We ran r2SCAN on r2SCAN+rVV10 geometries on a surface Ti atom (bonded to 4 O and F, and to I of the adsorbate; 1.7 Å below the adsorbate-free surface's top heavy atom) beside reacted SiH2I2 (split into FH2ISi (with F from the slab, with no bond to the surface) and I (on Ti)) on fluorinated anatase TiO2 (101), terminal F density 5.2 nm⁻², bridging F density 5.2 nm⁻² (adsorbed at a surface density of 0.86 × 10¹⁴ per cm²) (remark: other products may be lower; less sure, as electrons probably drifted into a level that the hole pulls down) and found that its Q_Bader of Ti (final state, incl. core-hole charge) is 1.93 e.
When a Ti atom (in Cl3Ti; bonded to 3 Cl, and to N and Ti of the surface) of the adsorbed product of the step TiCl4 → TiCl3* + Cl* on bare TiN(100) (coverage 0.86 per nm²) is calculated with r2SCAN on r2SCAN+rVV10 geometries (remark: not fully relaxed in its magnetic state; the product may have lower forms; may include a change of magnetic state), the Q_Bader of Ti (final state, incl. core-hole charge) is 1.30 e, the on-site spin magnetic moment μ_s of Ti (XPS final state, with core hole) is 2.17 μ_B and the increase in the adsorbate's Bader electron population with the core hole (an overestimate of the charge transfer) is 1.33.
We ran r2SCAN meta-GGA on an added Ti atom in V2N (P-31m) (on a V site, having kicked out the V atom) and found that its Ti Bader charge is 1.32 e, its μ(Ti) is 0 μ_B, its relaxation volume is 15.6 Å³ and its minimum Ti-N distance is 2.02 Å.
We ran r2SCAN+rVV10 on one Ti atom on a free-standing trigonal-prismatic (1H) MoTe2 monolayer missing one Te atom from its upper face (landing site for approach from below) and found that its net Bader charge of Ti is 1.01 e, its site-projected moment of Ti (Hirshfeld scheme) is 2.17 μ_B, its spin moment of the whole cell (N↑ − N↓) is 4 μ_B, its minimum Ti–Te distance is 2.68 Å and its minimum Ti–Mo distance is 3.33 Å.